Computed values

SiH3CH3* → SiH2CH3* + H* on O-precovered, Si-terminated tetragonal WSi2(112) (12.9 O/nm²), A = 1.24 nm²; optB88-vdW//rev-vdW-DF2 (remark: not checked against measurements; the surface itself rearranges; may include a further rebuilding of the surface); reaction energy relative to isolated adsorbed species, without coadsorbate interactions: -0.09 eV
dissociation of adsorbed HCOOH into adsorbed COOH and H on Ru(10-15) with 1.8 preadsorbed ethylbenzene molecules per nm², 1.69 nm² cell, PhEt: ethylbenzene; rev-vdW-DF2 (remark: not checked against measurements; an adsorbed state may be short-lived); reaction energy relative to isolated adsorbed species, without coadsorbate interactions: -0.64 eV
splitting of adsorbed SiFI3 into adsorbed SiI3 and one fluorine adatom on the silicon-terminated (10-11) plane of hexagonal MoSi2; optB88-vdW//rev-vdW-DF2 (remark: not checked against measurements; the surface itself rearranges; an adsorbate has partly split); reaction energy relative to isolated adsorbed species, without coadsorbate interactions: -0.80 eV
the reaction HCOOH* → COOH* + H* on Ir(111) precovered with 3.9 CO per nm², 1.03 nm² cell; rev-vdW-DF2 (remark: not checked against measurements); reaction energy relative to isolated adsorbed species, without coadsorbate interactions: -0.47 eV
Hf(NH)F3(a) → HfF3(a) + NH(a), HfN(100), Hf/N termination; r²SCAN+rVV10//rev-vdW-DF2 (remark: this method puts whole depositions too far uphill); reaction energy relative to isolated adsorbed species, without coadsorbate interactions: 1.91 eV
dissociation of adsorbed AlClF2 into AlClF* and F* on Al-terminated Ni2Al3(10-11); RPBE//rev-vdW-DF2 (remark: this method puts whole depositions too far uphill); reaction energy relative to isolated adsorbed species, without coadsorbate interactions: 0.26 eV
Ge(110) with a monolayer of H (one on each outermost Ge atom), etch step (*Ge)(*GeH)GeCl2 → the surface without it + GeCl2(g) (GeCl2 leaving; once the site has reacted with 1 HCl), in-plane cell area of 1.36 nm²; HSE06-D3(BJ)//r²SCAN+rVV10 (remark: r2SCAN+rVV10 missed its lab check on desorption); reaction energy to separated products: 1.14 eV; desorption energy E_des of the volatile product: 0.68 eV
Si(100)-2×1 slab with one OH on every dimer atom on one side of the row and one H on every dimer atom on the other, reaction O-H* + O-Ti(NMe2)3* → (O)2Ti(NMe2)2* + HNMe2 (later ligand exchange; following O-H* + Ti(NMe2)4 → O-Ti(NMe2)3* + HNMe2; the grafted Ti is bonded to one O of the surface), simulation cell of area 1.18 nm²; r²SCAN+rVV10 (remark: not checked against measurements; may be largely strain); reaction energy to the separated products: 0.00 eV; ΔE to the adsorbed products (before desorption): -0.50 eV; volatile by-product desorption energy: 0.50 eV
elementary step cyclo[CCCH2CHCHCHCHCH]* → cyclo[CCCH2CHCCHCHCH]* + H* on the Rh(100) surface; optB88-vdW//rev-vdW-DF2 (remark: not checked against measurements); reaction energy relative to isolated adsorbed species, without coadsorbate interactions: 0.11 eV
Al(C2H5)2Cl(ads) → Al(C2H5)2(ads) + Cl(ads) on RuAl(110) with mixed Al/Ru termination; optB88-vdW//rev-vdW-DF2 (remark: this method puts whole depositions too far uphill); reaction energy relative to isolated adsorbed species, without coadsorbate interactions: 0.17 eV
the reaction cyclo[CH2CH2CHCHCH]* → CpH* + H* on Si-terminated ZrSi2(021) (axes c < a < b); rev-vdW-DF2 (remark: not checked against measurements); reaction energy relative to isolated adsorbed species, without coadsorbate interactions: -0.13 eV
compacted SiO2 glass, reaction Si-O + H2 → Si-H + H-O of one molecule with one Si-O bond, one bond selected for low ETS, r = 1.65 Å, CN(attacked Si) = 4 O, CN(leaving O) = 2 Si, θ(Si–O–Si) = 124°; r²SCAN+rVV10 (remark: this method missed its lab check on reaction energies; the glass is a bond-switching model); reaction energy relative to the gas-phase molecule and the pristine glass (negative = exothermic): 0.30 eV
a-Si:H (10% H, H12Si108 cell), reaction Si-H + NH3 → Si-NH2 + H2 of one molecule with one Si-H bond, 3-bond average, typical sites; PBE0-D3(BJ) on r²SCAN+rVV10 geometries (remark: the same calculation in r2SCAN+rVV10 missed its lab check on reaction energies; a learned potential made the glass; some cells of the glass have a lower form); reaction energy E_rxn (w.r.t. the isolated molecule and bare glass, by-product outgassed, negative if downhill): -0.09 eV
dissociation of adsorbed CH4 into CH3* and H* on Al-terminated NiAl(100); r²SCAN+rVV10//rev-vdW-DF2 (remark: not checked against measurements); reaction energy relative to isolated adsorbed species, without coadsorbate interactions: -0.74 eV
amorphous SiO2 with one OH group per six Si atoms (Si36O75H6 model), reaction Si-O + CH3OH → Si-OCH3 + H-O of one molecule with one Si-O bond, site selected as typical, Si–O distance 1.62 Å, first shell of 4 O for the attacked Si and 2 Si for the leaving O, Si–O–Si = 128°; PBE0-D3(BJ) on r²SCAN+rVV10 geometries (remark: the same calculation in r2SCAN+rVV10 missed its lab check on reaction energies; the glass is a bond-switching model); reaction energy relative to the gas-phase molecule and the pristine glass (negative = exothermic): 0.71 eV
La2Si2O7 glass, reaction Si-O + HCl → Si-Cl + H-O of one molecule with one Si-O bond, at one 1.63 Å bond picked for a low product, with the attacked Si bonded to 4 O, and the leaving O to 1 Si and 3 La at angles of 86°, 89° and 155° to the bond; r²SCAN on r²SCAN+rVV10 geometries (remark: the same calculation in r2SCAN+rVV10 missed its lab check on reaction energies; a learned potential made the glass; other bonds change too; the search is unsure in glasses with a metal; the molecule falls apart with no barrier; includes a lasting rearrangement of the glass); reaction energy relative to the gas-phase molecule and the pristine glass (negative = exothermic): 0.29 eV